Simulation summary

- pristine (0001) facet of β-phase Si3N4, surface Si atom (bonded to 4 N; 0.6 Å below the adsorbate-free surface's top heavy atom) beside reacted MoF6 (split into F3Mo (on N) and 3 × F (on Si)), at a coverage of 0.67/nm²: r²SCAN ΔSCF on r²SCAN+rVV10 geometries (remark: its lab check passed, but had no case like this; the surface is metastable, as it has a lower form; other products may be lower) Si 2p3/2 binding energy (referenced to the vacuum level of the adsorbate-free surface, calibrated to one measured line) 107.63 eV, Si 2p3/2 binding energy shift relative to the substrate peak 0.82 eV, initial-state component of the Si 2p3/2 binding energy shift with respect to the substrate line 1.12 eV, final-state contribution to the Si 2p3/2 core-level shift relative to the substrate peak -0.30 eV
- amorphous InGaO_x (In/Ga = 1/2), O atom (neighbours Ga at 1.82 Å (which has 4 O), In at 2.12 Å (6 O), In at 2.15 Å (6 O)), pristine structure from quench run 6: r2SCAN meta-GGA (remark: not checked against measurements; a learned potential made the glass) O 1s binding energy shift in the initial-state approximation, relative to the O mean in the pristine film -0.61 eV
- wurtzite Al0.86Sc0.14N(0001) capacitor with short-circuited Al(111) electrodes, 8 cation layers thick, ordered alloy with minority cations in zigzag chains, fcc Al strained to match the film, abrupt interfaces, single domain: PBEsol on r²SCAN+rVV10 geometries (remark: the same calculation in HSE06 missed its lab check; an electrode reconstructed) electron SBH at the interface on the tail side of the polarization vector 1.07 eV, n-type SBH (polarization into the interface) 1.29 eV, hole Schottky barrier height with polarization pointing away from the interface 2.36 eV, Φp (P pointing toward the interface) 2.14 eV
- SiC (P63mc), In on Si's site at the Si core of the basal 90° Shockley partial, 4H polytype, Burgers vector 1/3⟨1-100⟩, line along ⟨11-20⟩, glide plane (0001), core structure: glide set, with the single-period reconstruction, one defect per 12.3 Å of line: HSE06 on r²SCAN geometries (remark: the same calculation in r2SCAN missed its lab check in Si; the clean core has a lower form, which was corrected for) segregation energy to the dislocation for charge state -1, sign chosen so that positive means attraction 1.03 eV
- reaction RuCp2* → Ru(cyclo[CCHCHCHCH])(Cp)* + H* on Al-terminated RuAl(100) precovered with 16.1 H per nm², in-plane cell area 1.61 nm²: r²SCAN+rVV10//rev-vdW-DF2 (remark: the same calculation in rev-vdW-DF2 missed its lab check on clean surfaces' barriers; the barrier may be too high, as the path starts above the reactants' lowest state; the barrier may be too low, as DFT didn't follow the whole path) forward barrier Ea,fwd, referenced to the adsorbed reactant 0.70 eV
- gas-phase ligand exchange between NbBr5 and SiH(CH3)3 to form NbHBr4 and SiBr(CH3)3: PBE0-D3(BJ)//ωB97X-D3(BJ) (remark: not checked against measurements) molar reaction enthalpy ΔrH at T = 298 K -14.1 kJ/mol
- (-111)-oriented monoclinic HfO2 after surface hydroxylation (2.3 × 10¹⁴ terminal and 2.3 × 10¹⁴ bridging OH groups/cm²), C atom (bonded to 3 H and N) of intact adsorbed MeNH2, at a coverage of 0.76/nm²: r²SCAN on r²SCAN+rVV10 geometries Bader charge on C in the ground state 0.36 e, Bader charge of C with the core hole (hole charge included) -0.78 e, number of electrons gained by the adsorbate on core-hole formation from Bader analysis, which overestimates the charge transfer 0.13
- the reaction CH3CH(CH3)CH3* → CH3CH(CH2)CH3* + H* on Al-terminated D023-ZrAl3(110): rev-vdW-DF2 (remark: this method missed its lab check) forward barrier Ea,fwd, referenced to the adsorbed reactant 1.41 eV, apparent activation barrier, referenced to the gas-phase reactant 1.05 eV
- NF3 adsorbed on Si(111), with one Cl on each top Si atom, coverage 0.87 per nm², intact: ωB97M-V//r²SCAN+rVV10 (remark: not checked against measurements) energy of adsorption, negative when adsorption is favorable -0.14 eV
- niobium arsenide NbAs (I4_1md), freestanding (100) thin film (t = 0.69 nm), 4 atomic layers thick, top surface covered by an ordered fluorine overlayer at 2.4 atoms nm⁻²: PBEsol + non-self-consistent spin-orbit coupling on rescaled r²SCAN geometries (remark: a slightly lower magnetic state may exist) DOS(EF) normalised by the number of atoms in the conductor 0.722 states/(eV atom)
- Al(111) (clean), band of the umbrella of CH3 bonded to Si (2 modes per cell) at the reacting site after the step SiMe3* → SiMe2* + Me* (earlier: SiMe3(NMe2) dissociates at its bond to NMe2), in-plane cell area of 1.1 nm²: r²SCAN+rVV10 (remark: such values missed their lab check in r2SCAN+rVV10; the product may have lower forms) harmonic vibrational frequency (intensity-weighted average) 1240 1/cm, harmonic band position after H → D exchange 959 1/cm
- glassy HfAl2O5, one Ne atom, at one cell's bottleneck, in a ring of 4 Al, 1 Hf and 5 O atoms, centred 1.87 Å from the nearest atom of the undisturbed glass, closest contact Ne to O 2.19 Å, at the transition state: r²SCAN+rVV10 (remark: a learned potential made the glass; the top is approximate, as no saddle converged) highest harmonic eigenfrequency of the guest with the glass immobilised 440 1/cm, 2nd highest harmonic eigenfrequency of the guest with the glass immobilised 290 1/cm
- Zn/Ag(100) (single adatom): r²SCAN+rVV10 nearest-neighbor Ag distance at the lowest-energy site 2.60 Å, vertical distance above the outermost atom of the clean surface, at the minimum-energy site 1.57 Å, atoms-in-molecules (AIM) charge at the lowest-energy site 0.19 e, adatom spin moment magnitude (Hirshfeld) at the preferred adsorption site 0.00 μB
- an As vacancy near the interface of Al2O3 on Ga-terminated GaAs(001), 1.7 Å into the GaAs from interface 1, the upper cation-terminated (001) face of GaAs against Al2O3: TASK (remark: one site in one model; a metastable level in HSE06; the defect moves or rebonds away from this site; includes a wider rearrangement of the stack; the same calculation in HSE06 missed its lab check) -1/-2 CTL relative to the GaAs VBM 1.24 eV
- unsupported (011) nanosheet comprising 8 cationic layers of orthorhombic Pca21-Hf0.5Zr0.5O2, polar axis: c, ordering: alternate Hf/Zr planes, surface substitution: O → 2 F, count on each face: 3 per 37 Å² cell: one-shot HSE06 on r²SCAN+rVV10 orbitals and geometries (remark: not checked against measurements; includes the effect of the field from its faces' net charge; the bare film is only metastable) total-energy change per oxygen atom of the bare film replaced by 2 F, with uptake of HF and release of H2O (exothermic if negative) -1.866 eV
- shorted thin-film capacitor of wurtzite-structured Al0.67Sc0.33N(0001) with Ti-terminated TiN(111) as top and bottom electrodes, 8 cation planes thick, ordered alloy with zigzag chains of the rarer cation, rock-salt TiN strained to fit the film, abrupt single-domain model, with W in place of the metal of the electrode's first plane at its top interface, at the top electrode: TASK on r²SCAN+rVV10 geometries (remark: the same calculation in r2SCAN+rVV10 missed its lab check; the electrode is strained by up to 5.6%; an electrode reconstructed; includes any change in the interface's bonding) n-type SBH difference between polarization states (away from minus toward the electrode) -0.79 eV
- hydroxylated monoclinic ZrO2(-111), with 4.5 bridging OH per nm², surface Zr atom (bonded to 8 O; 1.9 Å below the adsorbate-free surface's top heavy atom) beside intact adsorbed CF3COOH, coverage 0.75 per nm²: HSE06 ΔSCF on r²SCAN+rVV10 geometries (remark: its lab check passed, but had no case like this; its calibration, in a metal, may not carry over; at best metastable, as a reacted form is lower; a bond of the surface opens; less sure for a transition metal in a compound) Zr 3d5/2 binding energy (referenced to the vacuum level of the adsorbate-free surface, calibrated to one measured line) 186.32 eV
- CH3O adsorbed on the (211) face of rhodium with an existing adlayer of 1.7 acac/nm², 1.78 nm² cell, acac: acetylacetonate: RPBE//rev-vdW-DF2 (remark: the same calculation in rev-vdW-DF2 missed its lab check on clean surfaces) ΔE_form with CH4, H2O and H2 gases as the energy reference 1.20 eV
- Ge4Se3S (P-1), Sn atom occupying a S lattice site (SnS), ordered phase of the alloy: HSE06 hybrid DFT nearest-neighbour distance dNN of Sn (neighbour: Ge), charge +4 2.70 Å, Sn displacement from the ideal lattice site, charge state +4 1.79 Å, nearest-neighbour distance dNN of Sn (neighbour: Ge), charge +2 2.68 Å, Sn displacement from the ideal lattice site, charge state +2 0.65 Å, nearest-neighbour distance dNN of Sn (neighbour: Ge), charge 0 2.69 Å, Sn displacement from the ideal lattice site, charge state 0 0.12 Å
- the reaction iPr-dad* → CH3CH(CH3)NCHCH* + CH3CH(CH3)N* on Al-terminated NiAl(100), iPr-dad: 1,4-diisopropyl-1,4-diazabutadiene: rev-vdW-DF2 (remark: this method missed its lab check) forward barrier Ea,fwd, referenced to the adsorbed reactant 0.64 eV, apparent activation barrier, referenced to the gas-phase reactant -3.52 eV
- the gas-phase dissociative ionization e⁻ + GeCl2(PMe3) → GeCl2 + PMe3⁺ + 2 e⁻: CCSD(T)//ωB97X-D3(BJ) (remark: not checked against measurements) Eth (thermochemical, 0 K) 8.94 eV
- Mo (Im-3m), H-H pair (interstitial H), 108-site supercell, 2.20 Å apart, sharing 2 host neighbours, each H beside 4 Mo: r2SCAN meta-GGA change in total relaxation volume on association of the two defects 0.0 Å³, maximum host-atom displacement 0.12 Å, H Bader charge -0.52 e, nearest H–Mo separation 1.85 Å
- clean (111)-oriented Cu2O surface, C atom (in CH3Al; bonded to 3 H and Al) of reacted AlMe3 (split into CH3Al (on O), CH3 (on O) and CH3CuO (with CuO from the slab, with no bond to the surface)), at a coverage of 0.81/nm²: HSE06 ΔSCF on r²SCAN+rVV10 geometries (remark: its lab check passed, but had no case like this; another termination may be more stable; the surface is metastable, as it has a lower form; includes a rearrangement of the slab; other products may be lower) C 1s binding energy (referenced to the vacuum level of the adsorbate-free surface, calibrated to one measured line) 288.87 eV
- beta-Ga2O3 (C2/m), interstitial Ni, charge +2, 2 unpaired electrons, no free-carrier scattering, 1e20 defects/cm³, axes b < c < a: PBEsol (partly with r²SCAN force constants) + T-matrix and Boltzmann transport (remark: the same calculation in r2SCAN missed its lab check on dopants that give free carriers; the defect's scattering is probably a little low; leaves out scattering by the defect's spin or reorientation) κL along a at 300 K 9.92 W m-1 K-1, b-axis lattice thermal conductivity κ_lat at 300 K 15.5 W m-1 K-1, κ_lat normal to the ab plane at 300 K 13.0 W m-1 K-1